{"formula": "Si₂CGe", "sg": "P4̄m2, no. 115", "xc": "r²SCAN", "energy of formation [eV/atom]": 0.29}